DFT results

r2SCAN molecular dynamics predicts that the recoil ejection of MoCl2 from the surface of surface obtained by adding 7.2 Cl atoms per nm² to bare Mo(110) (single trajectory, E_recoil = 9.827 eV, whole-group kick of MoCl2 (shared ligands counted) outward along the surface normal, 10 Mo-Mo + 4 Cl-Mo anchoring bonds, Mo depth 1.90 Å below the highest atom, 0.84 nm² cell at 0 K) has a z(16.03 fs) − z(0) for MoCl2 of 0.520 Å, a z(32.97 fs) − z(0) for MoCl2 of 1.01 Å, a z(54.46 fs) − z(0) for MoCl2 of 1.53 Å, a z(79.67 fs) − z(0) for MoCl2 of 2.05 Å, a z(105.93 fs) − z(0) for MoCl2 of 2.50 Å and a z(146.12 fs) − z(0) for MoCl2 of 3.05 Å.